melt-quenched amorphous 58.3In2O3–26.9Al2O3–14.8ZnO (mol%) by r²SCAN+rVV10 (remark: a learned potential made the glass) -> density (d) 5.796 g/cm³, Young's modulus of elasticity 107 GPa, average cation coordination 5.08, average bond distance 2.050 angstrom, E_form -2.17 eV atom⁻¹
melt-quenched amorphous Hf0.78Al0.17Sr0.05O1.156N0.472 by r²SCAN (remark: a learned potential made the glass) -> static relative permittivity εr 20.9